Calculated properties

Task: estimate the DFT (r2SCAN) result for a neutral Al vacancy in Ba3Al2Sn2 [Immm] (Al-rich).
Answer: ΔEf 1.46 eV

Q: What does r2SCAN+U give for the (111) surface of MnSc₂O₄ [No. 227] (a half-occupied layer of Sc termination above Mn)?
A: The Δz of surface Sc (positive away from the slab center) is -0.14 angstrom.

Q: What does r2SCAN+rVV10 give for Cu₂WTe₄ [No. 121]?
A: The exfoliation energy normalised by in-plane area is 23.3 meV/Å^2, the per-atom exfoliation energy is 109 meV atom⁻¹ and the ionisation energy I of the free-standing layer is 4.76 eV.

Task: estimate the r2SCAN+rVV10 result for UOBr₂ [No. 8].
Answer: U-projected spin moment magnitude from a calculation with spin-orbit coupling 1.54 μ_B and spin contribution to the total magnetic moment with SOC 1.87 μB per formula unit

Task: estimate the r2SCAN with HSE06 band edges result for Al_Si in CaMgSi₂O₆ [No. 15] (at the defect's most favorable μ limit).
Answer: charge-state +1 formation energy (EF at the VB maximum) 2.25 eV, charge-state 0 formation energy (EF at the VB maximum) 2.39 eV and charge-state -1 formation energy (EF at the VB maximum) 4.07 eV

Q: What does hybrid DFT (HSE06) give for Cl_O in K₃(CO₃)F [No. 167]?
A: The (+1/0) defect level above the top of the valence band is 2.93 eV, the donor ionization energy (+1/0) is 2.95 eV, the acceptor ionization energy (0/−1) is 3.66 eV and the (0/−1) defect level below the bottom of the conduction band is 2.21 eV.

Task: estimate the hybrid DFT (HSE06) result for Hᵢ in wurtzite-stannite Cu₂HgGeS₄ [No. 31] (remark: further charges may be stable).
Answer: (+1/−1) defect level above the top of the valence band 1.09 eV and (+1/−1) defect level below the bottom of the conduction band 0.10 eV

Q: What does r2SCAN with HSE06 band edges give for Cr_Nb in Ca₂LaNbO₆ [No. 7]?
A: The PL band width W(300 K) for hole capture by the -2 state is 0.66 eV.

Task: estimate the r2SCAN+rVV10 result for the (010) surface of Ag2ZnI4 [Pmn21] (ending in 2 I over Zn, from the bulk band edges).
Answer: electron affinity χ 4.02 eV

Task: estimate the DFT (r2SCAN) result for the (103) surface of CaCu₂Ge₂ [No. 139] (Cu termination above Ge).
Answer: Δz of surface Cu (positive away from the slab center) -0.42 angstrom

Task: estimate the r2SCAN with HSE06 band edges result for Se on Ga's site in Ga5P3Se3 [Pmm2] (site 2h at 0.5 0.16 0.5) (remark: further charges may be stable).
Answer: ZPL energy for electron capture by the 0 charge state 1.25 eV, Franck–Condon shift for electron capture at charge 0 0.46 eV, mean phonon energy ħω for electron capture at q = 0 23 meV, lower-bound estimate of the Huang–Rhys parameter S for electron trapping in charge state 0 19.8, configuration-coordinate crossing-point barrier for electron capture by the 0 charge state 0.33 eV and peak emission energy Eem for electron capture at charge 0 (if radiative) 0.78 eV

Q: What does DFT (r2SCAN) give for neutral V_B in Fe₂B₇ [No. 55] (4h position, fractional coordinates 0.05, 0.87, 0.5, under boron-rich conditions)?
A: The ΔEf is 1.26 eV.

Q: What does hybrid DFT (HSE06) give for the (100) surface of LaRhS₃ [No. 62] (a half-occupied layer of S termination above La, from the bulk band edges)?
A: The ionisation energy is 5.72 eV.

Q: What does r2SCAN with HSE06 band edges give for B_Si in coesite (SiO₂) (Wyckoff site 8f, x = 0.22, y = 0.41, z = 0.46, optimal growth conditions for forming this defect) (remark: further charges may be stable)?
A: The defect formation energy at mid-gap is 0.63 eV.

Task: estimate the DFT (r2SCAN) result for the (110) surface of L12 TaCo3 [Pm-3m] (ending in 2 Co over TaCo).
Answer: E_vac − EF 4.73 eV

Q: What does hybrid DFT (HSE06) give for Ca on Hf's site next to La on Hf's site in monoclinic HfO2 [P21/c]?
A: The metastable (−2/−3) defect level above the top of the valence band is 1.51 eV and the metastable (−2/−3) defect level below the bottom of the conduction band is 4.18 eV.

Q: What does DFT (r2SCAN) give for the (001) surface of YRu₂Si₂ [No. 139] (a half-occupied layer of Y termination above Si)?
A: The Δz of surface Y (positive away from the slab center) is -0.44 angstrom.

Task: estimate the DFT (r2SCAN) result for neutral V_Pd in Sr₂Pd₄CuSb₃ [No. 115] (2g (0, 0.5, 0.62), palladium-rich growth).
Answer: unrelaxed defect formation energy 1.49 eV and change in net magnetisation 0.0 μ_B

Task: estimate the r2SCAN+rVV10 with HSE06 band edges result for F_Te in AgCuInGaTe₄ [No. 82] (at the defect's most favorable μ limit).
Answer: defect formation energy at mid-gap 1.85 eV

Task: estimate the PBE0 result for the C_Al-Zn_Al complex in corundum (Al₂O₃) (remark: C_Al–Zn_Al(-3) has rearranged away from the named sites; the host may rearrange around C_Al–Zn_Al(-3); C_Al–Zn_Al(-6) has rearranged away from the named sites; the host may rearrange around C_Al–Zn_Al(-6); C_Al–Zn_Al(-6) may not be converged).
Answer: (−3/−6) defect level above the top of the valence band 7.08 eV

Task: estimate the DD-RSH-CAM result for V_S in Mg₂CdSeS₂ [No. 36] (remark: further charges may be stable).
Answer: (+2/0) defect level above the top of the valence band 2.42 eV and (+2/0) defect level below the bottom of the conduction band 1.86 eV

Q: What does DFT (r2SCAN) give for neutral V_Al in Ga₇AlP₈ [No. 216] (Al-rich)?
A: The unrelaxed defect formation energy is 5.51 eV.

Q: What does r2SCAN+U give for a random alloy of Ni0.5Mg0.5PdF6 [R-3]?
A: The mixing energy per atom (ΔE_mix) is 0.3 meV atom⁻¹, the interaction parameter of mixing Ω_mix is 0.011 eV per shared site, the net spin magnetization is 0.13 Bohr magnetons per atom, the calculated density is 4.59 g cm⁻³ and the volume expansion relative to Vegard's rule is -0.1 %.

Q: What does DFT (r2SCAN) give for interstitial La (Laᵢ) diffusion in HfSiO₄ (zircon-type, +3 charge state) (remark: this method missed its lab check)?
A: The barrier height for migration in the [0 0 1] direction is 1.91 eV.